Simulation summary

[transition-state theory on RPBE with r2SCAN+rVV10's prefactor] single iridium adatom at the B-type step edge, with its triangular microfacet, on copper (111) (remark: the same calculation in r2SCAN+rVV10 missed its lab check on barriers; the adatom is metastable, as it's lower once it enters or rearranges the surface; only a scale, as the barrier is under 3 kT): terrace hopping rate per path at 250 °C = 1.8e+11 s⁻¹, terrace hopping rate per path at 400 °C = 3.1e+11 s⁻¹
[transition-state theory on RPBE with PBEsol's prefactor] single Rh adatom at a B-type step on Rh(111) (remark: the same calculation in r2SCAN+rVV10 missed its lab check on barriers): terrace hopping rate per path at 25 °C = 2.5e+09 s⁻¹, terrace hopping rate per path at 100 °C = 9.7e+09 s⁻¹, terrace hopping rate per path at 250 °C = 4.6e+10 s⁻¹
[transition-state theory on r2SCAN+rVV10] isolated Al adatom at a close-packed step edge of Mo(110) (remark: this method missed its lab check on barriers; the slab's magnetism may be an artefact): terrace hopping rate per path at 25 °C = 8200 s⁻¹, terrace hopping rate per path at 100 °C = 460000 s⁻¹, terrace hopping rate per path at 250 °C = 4.6e+07 s⁻¹, terrace hopping rate per path at 400 °C = 5.9e+08 s⁻¹
[transition-state theory on RPBE with r2SCAN+rVV10's prefactor] a single Mo adatom at a close-packed step of Ir(100) (remark: the same calculation in r2SCAN+rVV10 missed its lab check on barriers): terrace hopping rate per path at 25 °C = 1.3e-09 s⁻¹, terrace hopping rate per path at 100 °C = 2.7e-05 s⁻¹, terrace hopping rate per path at 250 °C = 2.2 s⁻¹, terrace hopping rate per path at 400 °C = 1200 s⁻¹
[transition-state theory on PBEsol] lone Ru adatom at an A-type step edge on the Ru(0001) surface (remark: the same calculation in r2SCAN+rVV10 missed its lab check on barriers): terrace hopping rate per path at 25 °C = 11 s⁻¹, terrace hopping rate per path at 100 °C = 2200 s⁻¹, terrace hopping rate per path at 250 °C = 960000 s⁻¹, terrace hopping rate per path at 400 °C = 2.8e+07 s⁻¹
[transition-state theory on RPBE] single Co adatom at a B-type step on Co(0001) (remark: the same calculation in r2SCAN+rVV10 missed its lab check on barriers): terrace hopping rate per path at 25 °C = 4.2e+10 s⁻¹, terrace hopping rate per path at 100 °C = 9.5e+10 s⁻¹